* amorphous SiO₂ with 4.1 OH/nm², band of the antisymmetric C-H stretch of CH3 bonded to Si (4 modes per cell) at the reacting site after the step O-H* + SiMe3(NC4H8) → O-SiMe2(NC4H8)* + CH4, A_cell = 1.5 nm²: r2SCAN+rVV10 (remark: such values missed their lab check in r2SCAN+rVV10; one small patch, and a learned potential made the glass; the product may have lower forms) ω_harm (intensity-weighted mean) 3105 cm^-1, anharmonic frequency (Morse estimate) 2978 cm^-1, harmonic wavenumber ν̃ of the deuterated analogue (D instead of H) 2296 cm^-1
* Si–Si bond oxidation by H₂O₂ in the presence of NH₃ in water (SiH₂F-SiH₃ cluster model of Si), stepwise oxidation, alternative to the lowest path found, 3 added explicit waters, 1 M preassembled etchant: PBE0-D3(BJ)/SMD//B3LYP-D4 (remark: this method missed its lab check) Δ‡G at 25 °C (greatest increase from the reactants or any preceding local minimum) 27.5 kJ mol⁻¹
* SrF₂(111) facet, reaction Sr* + 2 F* + HCOOH(g) → Sr vacancy + SrF(HCOO)(g) + HF(g) at a top Sr atom (originally bonded to 7 F), A = 1.29 nm² per surface cell: r2SCAN+rVV10 (remark: this method missed its lab check on which materials etch) overall reaction energy, normalized per atom removed 6.38 eV
* w-AlN, C–Ge defect pair (C_N–Ge_Al), charge 0, Cs symmetry, atom: the defect's C, with 1 Ge and 3 Al as neighbours: HSE06 at r2SCAN's lattice highest single-atom vibrational wavenumber with all other atoms frozen 826 cm^-1
* a free-standing (111) film of 5 cation layers cut from cubic P-43m ZrO2, at -4.5% biaxial strain, bare, held to its symmetry: LDA on r2SCAN+rVV10 geometries (remark: not checked against measurements; keeps its phase only while its symmetry is held) surface energy per unit area (mean of both faces, relative to the equally strained crystal) 1.0 J m⁻², energy with respect to strain-free monoclinic bulk (P21/c) 385.4 meV per cation, vacuum level step across the film (positive-polarization side minus negative-polarization side) 0.35 eV
* NiCl₂(101̄4) slab with one more NiCl₂ unit, reaction Ni* + Cl* + C2H6(g) → Ni(C2H5)* + HCl(g) at the added Ni atom (originally bonded to 4 Cl), A = 1.44 nm² per surface cell: r2SCAN+rVV10 (remark: not checked against measurements) ΔE_rxn for the ligand-uptake step 1.22 eV
* amorphous In-Ga-Zn oxide (In:Ga:Zn = 3:2:1), O atom (bonded to 1 In, 1 Ga and 1 Zn; 2.62 Å from the defect) at interstitial H (charge -1; as H on metal; nearest metals In at 1.8 Å, Ga at 2.5 Å, Zn at 2.7 Å, In at 3.0 Å and Ga at 3.1 Å): HSE06 on r2SCAN geometries (remark: such values missed their lab check; a learned potential made the glass; usually not the lowest form at this charge) ¹⁷O quadrupole coupling C_Q (eQV_zz/h) 5.40 MHz
* a-In–Ga–Zn–O with cation ratio In:Ga:Zn = 2:1:2, Zn atom (bonded to 4 O; 3.90 Å from the defect) at an O vacancy holding one H (charge +1; as H on metal; the missing O was bonded to 1 In and 3 Zn; nearest metals Zn at 1.9 Å, Zn at 2.3 Å, Zn at 2.5 Å, In at 2.8 Å and Zn at 3.8 Å): r²SCAN (remark: not checked against measurements; a learned potential made the glass; without the cell's charged background, about 0.2 eV higher per unit of positive charge; with the core hole its sign may differ) Zn 1s binding energy shift in the initial-state approximation, relative to the Zn mean in the pristine film 0.20 eV, initial-state Zn 1s core-level binding energy shift relative to the same atom in the defect-free structure -0.04 eV
* GaN(101̄0) with one OH on each top Ga and one H on each top N, after adsorption of 6.1 HF per nm², A = 0.99 nm² per surface cell: r2SCAN+rVV10 (remark: a rebuilt layer, which a real surface needn't reach; from a provisional projection) avg. ICOHP (Ga–N back bonds, intact), before modification, surface Ga binding 2 added F -5.52 eV, final-state average ICOHP of the unbroken back bonds to N of surface Ga atoms having 2 added F neighbours -5.19 eV
* zinc-blende GeSi [F-43m], interstitial N, ordered model, charge +1: r²SCAN (remark: rough, as its electronic state depends on the k-points) separation between the nitrogen atom and each of its 2 nearest silicon atoms 1.76 Å, stretching force constant between nitrogen and each of its 2 nearest silicon atoms 14.6 eV/Å², d_NN(N–Ge) 1.86 Å, k_stretch(N–Ge) for the nearest Ge 16.2 eV/Å²
* C₂H₅* → CH₃CH* + H* on the Al-terminated Ni₂Al₃(101̄1) surface: optB88-vdW//rev-vdW-DF2 (remark: not checked against measurements) reaction energy with each species adsorbed separately -0.04 eV
* NH₂/NH-terminated β-Si₃N₄(0001) (6.0 and 6.0 nm⁻², respectively), reaction Ta-N-H* + Si2Cl6 → Ta-N-Si(SiCl3)Cl2* + HCl (next cycle's ligand exchange; following N-H* + TaCl5 → N-TaCl4* + HCl and then N-TaCl4* + NH3 → N-TaCl3(NH2)* + HCl and then N-TaCl3(NH2)* + NH3 → N-TaCl2(NH2)2* + HCl and then N-TaCl2(NH2)2* + NH3 → N-TaCl(NH2)3* + HCl and then N-TaCl(NH2)3* + NH3 → N-Ta(NH2)4* + HCl; the grafted Ta is bonded to one NH of the surface; SiCl3 = trichlorosilyl), lateral cell size 1.50 nm²: HSE06-D3(BJ)//r2SCAN+rVV10 (remark: r2SCAN+rVV10 missed its lab check on barriers; a higher saddle may lie on the way; other bonds change too) reverse barrier height measured from the adsorbed product state 1.09 eV, effective barrier with desorption included (largest climb from any state to a later one along the reaction path) 1.17 eV
* vacancy on an As site with O incorporated, near the interface of Al₂O₃ on GaAs(001) with As termination, at a depth of 0.7 Å in GaAs, measured from interface 1 between its upper As-terminated (001) face and Al₂O₃: r²SCAN (remark: one site in one model; shallow levels aren't counted) thermodynamically stable charge state for E_F at the GaAs valence band maximum 1 e, lowest-energy charge state with the Fermi level at the GaAs CBM -1 e
* amorphous In-Ga-Zn oxide (In:Ga:Zn = 10:1:1), O atom (bonded to 3 In at 2.06 to 2.10 Å), defect-free, quenched sample 7: r²SCAN (remark: such values missed their lab check; a learned potential made the glass) ¹⁷O quadrupole coupling C_Q (eQV_zz/h) 4.64 MHz, EFG tensor asymmetry 0.87
* a-In–Ga–Zn–O with cation ratio In:Ga:Zn = 2:3:1, Ga atom (bonded to 5 O; to 4 O without the defect; 3.73 Å from the defect) at an O vacancy with one H 2.9 Å away (charge -1; as H on metal; the missing O was bonded to 2 In and 2 Ga; the metals nearest to the vacant site are Zn at 0.9 Å, In at 2.2 Å, In at 2.4 Å, Ga at 2.6 Å and Zn at 3.4 Å): HSE06 on r2SCAN geometries (remark: such values missed their lab check; a learned potential made the glass; metals trap two of the electrons, and in HSE06 such forms are almost never as stable as charge +1) ⁷¹Ga C_Q 17.8 MHz
* a-InZnO (In:Zn = 5:1), O atom (bonded to 4 In; 2.46 Å from the defect) at interstitial H (charge -1; as H on metal; nearest metals In at 1.8 Å, In at 2.3 Å, In at 2.5 Å, In at 3.1 Å and In at 3.1 Å): r²SCAN (remark: not checked against measurements; a learned potential made the glass; usually not the lowest form at this charge; includes a lasting rearrangement of the glass; without the cell's charged background, about 0.2 eV higher per unit of positive charge; with the core hole its sign may differ) O 1s binding energy shift in the initial-state approximation, relative to the O mean in the pristine film -0.47 eV, initial-state O 1s core-level binding energy shift relative to the same atom in the defect-free structure -0.21 eV
* a-In–Ga–Zn–O with cation ratio In:Ga:Zn = 1:1:2, 36 Zn atoms, defect-free, melt-quenched sample 8: r²SCAN (remark: not checked against measurements; a learned potential made the glass) site-averaged Zn 1s binding energy shift ΔE_B neglecting final-state effects for the 29 atoms with a first coordination shell of 4 O, relative to the overall Zn average 0.01 eV, site-averaged Zn 1s binding energy shift ΔE_B neglecting final-state effects for the 7 atoms with a first coordination shell of 5 O, relative to the overall Zn average -0.04 eV
* LiNbO3 [R3c], cleavage on the (10-11) plane, LiNbO3-type structure, a corrugated cut whose sides interlock by 0.60 Å, with O outermost on both sides: PBEsol on rescaled r2SCAN geometries (remark: not checked against measurements; may depend on the slab's thickness; the slab may have begun to change phase, so it may depend on the thickness) relaxed work of separation W_sep in the 1×1 surface cell (both surfaces combined) 2.44 J m⁻²
* 3C-SiC [F-43m], Mn on Si's site, 3C polytype, charge -2, spin 5/2, about Td symmetry, nucleus: Si with 4 C at 1.82 to 1.90 Å, 3.08 Å from the atom with the most spin, mean of 12 alike: DD-PBE0 on HSE06 geometries (remark: the isotropic part lacks core polarization) ²⁹Si isotropic hf coupling (A_xx + A_yy + A_zz)/3 -5.26 MHz, anisotropic ²⁹Si hyperfine constant b (A∥ = a + 2b) -0.38 MHz
* NH₂ adsorbed on Ru(101̄5) already carrying 8.9 NH adsorbates per square nanometre, lateral cell area: 1.35 nm²: rev-vdW-DF2 net atoms-in-molecules (AIM) charge of the adsorbate -0.35 e, change in surface work function after adsorption -0.14 eV, highest-frequency harmonic mode of the adsorbate 3422 cm^-1
* intermetallic Al₃Lu [Pm3̄m, cubic], added Cl atom, having replaced one Al by kick-out, that Al pushed off its site: LAK + defect scattering theory (remark: not checked against measurements; a host atom left its site as it relaxed) residual resistivity increase per at.% of defects, dilute limit 34.5 μΩ cm per at.%
* intermetallic CoAl [Pm3̄m, cubic], antisite disorder, degree of long-range order 0.91 on a scale from 0 (random) to 1 (ordered), ferromagnetic initial guess: GGA-PBEsol (remark: from only two cells; a cell was relaxed with other moments than it ended with) g(E_F), electronic density of states per atom at the Fermi level 0.62 states/(eV atom), E − E_perfect per atom 0.085 eV/atom
* a-InGaO (In:Ga = 1:2), Ga atom (neighbours O at 1.88, 1.91, 1.92 and 1.93 Å; H at 1.72 Å; nearest metal Ga at 2.83 Å; 1.72 Å from the defect) at interstitial H (charge -1; as H on metal; nearest metals Ga at 1.7 Å, In at 2.1 Å, Ga at 2.5 Å, Ga at 3.1 Å and Ga at 3.4 Å): r2SCAN ΔSCF (remark: not checked against measurements; a learned potential made the glass; usually not the lowest form at this charge; without the cell's charged background, about 0.2 eV higher per unit of positive charge) core-electron binding energy shift ΔCEBE of Ga 2p from the Ga mean in the defect-free film -0.20 eV
* non-polar orthorhombic (Pbcn) HfO2, clamped to the polar phase's (101) plane at +3% biaxial strain, in its own lowest orientation: r²SCAN (remark: not checked against measurements) energy relative to the polar o-phase (Pca2_1) film -40.6 meV per formula unit